polycrystal of Cu + 0.3% Bi with 40 nm grains separated by Σ5(310) boundaries by our DFT code (PBE) with saddles => activation energy for host-metal diffusion in the solute-covered grain boundary 0.785 eV, solute concentration in the grain interior 0.013 at%, energy of segregation -1.51 eV, log10 of the time-to-failure (TTF) in h 0.79
Cu with 0.11% Zr, 120 nm grains and Σ5(100) twist boundaries by PBE => activation energy for host-metal diffusion in the solute-covered grain boundary 1.01 eV, energy of segregation -0.976 eV
copper alloyed with 0.15% indium (Σ5(100) twist GBs, grain size d = 33 nm) by VASP (PBEsol) with Borisov's relation => activation energy for host-metal diffusion in the solute-covered grain boundary 1.12 eV, solute concentration in the grain interior 0.002 at%, energy of segregation -0.681 eV, log10 of the time-to-failure (TTF) in h 3.32